trigonal ordered In₀.₅Ga₀.₅Sb (space group P3m1), sheared by +1.5% between the [112̄0] and [11̄00] axes by PBEsol → lowest optical phonon at the zone centre (negative if imaginary) 29.17 cm⁻¹
rhombohedral GaAlNP (space group R3m), external pressure of 6 GPa by PBE → lattice constant a 3.477 Å, lattice constant c 17.32 Å, density 3.892 g/cm³, mean distance to the nearest neighbour 2.020 Å, shortest distance from Ga to its first shell of neighbours 2.088 Å, longest distance from Ga to its first shell of neighbours 2.313 Å